Calculated properties

Calculations on CH2CH(ads) → C2H2(ads) + H(ads) on Si-terminated NiSi2(111) with harmonic transition-state theory on RPBE//rev-vdW-DF2 yield a log10 of the forward rate constant in s⁻¹ (200 °C) of -3.5, a log10 of the forward rate constant in s⁻¹ (300 °C) of -0.8, a log10 of the forward rate constant in s⁻¹ (400 °C) of 1.0 and a log10 of the backward rate constant in s⁻¹ (300 °C, per site at unit coverages) of 5.0. With HSE06-D3(BJ)//r2SCAN+rVV10, we obtain for dicarbonyl(methylcyclopentadienyl)(nitrosyl)molybdenum adsorbed on amorphous TiO2 surface with an OH density of 4.1 nm⁻² (surface cell area 1.46 nm²) (remark: not checked against measurements; one patch of a glass that a learned potential made) a molecular adsorption energy (negative if bound) of -1.21 eV. Calculations on Ga–As bond cleavage in GaCl2(H2O)-AsH2 (a cluster model of GaAs) by H3PO4 in aqueous solution (plus 3 explicit H2O, etchant conc. 1 M, route beginning with attachment of the incoming group to the metal) with ωB97M-V/SMD//B3LYP-D4 (remark: this method missed its lab check; includes the metal's uptake of water; the metal may hold too few waters) yield a Gibbs energy of the reactant complex relative to the separated reactants (25 °C) of 12.5 kJ/mol, a Gibbs energy of the first transition state relative to the separated reactants (Ga-O forms, 25 °C) of 37.8 kJ/mol, a Gibbs energy of the first intermediate relative to the separated reactants (with the bond whole and a new group other than water on the metal, 25 °C) of -14.6 kJ/mol, a Gibbs energy of the second transition state relative to the separated reactants (2 H transfers, 25 °C) of 43.7 kJ/mol, a Gibbs energy of the second intermediate relative to the separated reactants (with the bond whole and a new group other than water on the metal, 25 °C) of 7.0 kJ/mol and a Gibbs energy of the third transition state relative to the separated reactants (Ga-As breaks, 25 °C) of 7.9 kJ/mol. With r2SCAN meta-GGA, we obtain for the Ni impurity in the Σ19 (116)[1-10] symmetric tilt boundary of bcc molybdenum (substituted for Mo, areal solute concentration 1.63 atoms/nm²) a shortest Ni-Mo distance of 2.47 Å, a Bader charge of the Ni solute of -0.77 e and an expansion normal to the boundary, relative to the clean one of -0.18 Å. With binary-encounter-Bethe (BEB) theory on Hartree-Fock orbitals with an ωB97M-V threshold, we obtain for gaseous SiFClBr2 (name: dibromochlorofluorosilane) (remark: not checked against measurements) a total electron-impact ionization cross section at 100 eV of 12.7 Å², a total electron-impact ionization cross section at 200 eV of 9.96 Å², a total electron-impact ionization cross section at 500 eV of 5.79 Å² and a total electron-impact ionization cross section at 1000 eV of 3.50 Å². Calculations on the reaction [C3H4F3S]* + MoO2Cl2 → Cl* + [C3H4F3S]MoO2Cl at a full inhibitor layer of CF3C2H4SH (bound by CF3C2H4SH + OH* → C3H4SF3* + H2O; 2.7 per nm²), less one molecule per cell, on amorphous Al2O3 surface with an OH density of 7.2 nm⁻² (surface cell area 1.11 nm²) with r2SCAN+rVV10 (remark: not checked against measurements; an unconfirmed saddle; one patch of a glass that a learned potential made; other bonds change too; the slab has a lower form) yield a transition-state energy (relative to the separated reactants) of -1.03 eV and an activation barrier (from the adsorbed state) of 0.36 eV. Calculations on an O atom (neighbours Zn at 1.84 Å (which has 3 O), Zn at 2.01 Å (4 O), Zn at 2.08 Å (4 O), Zn at 2.35 Å (5 O); 3.54 Å from the defect) at an O vacancy (charge +2; the missing O was bonded to 1 In and 3 Zn; nearest metals In at 2.1 Å, Zn at 2.3 Å, Zn at 2.7 Å, Zn at 3.1 Å and Zn at 3.2 Å) in a-In-Zn-O (cation ratio In:Zn = 1:3) with LAK ΔSCF on r2SCAN geometries (remark: not checked against measurements; a learned potential made the glass; without the cell's charged background, about 0.2 eV higher per unit of positive charge) yield a core-level O 1s binding-energy shift (relative to its element's mean in the defect-free film) of 0.10 eV. With a collision-limit estimate on ωB97M(2)//PBE0-D3(BJ) with Lindemann falloff, we obtain for the gas-phase reaction Al(CH3CH(CH3)O)(CH3)2 → Al(CH3)2 + CH3CH(CH3)O (remark: not checked against measurements) a log10 of an upper bound on the rate constant in s⁻¹ (300 °C, in 100 Pa of N2) of -26.3.